[rev-vdW-DF2//r2SCAN+rVV10] a-HfO2 with 6.7 F/nm², HfCl4 adsorbed on a full inhibitor layer of aniline (bound by aniline → aniline*; 3.3 per nm²), surface cell area 1.19 nm² (remark: not checked against measurements; one patch of a glass that a learned potential made; the slab has a lower form): adsorption energy for molecular (undissociated) adsorption, negative if favourable = -0.45 eV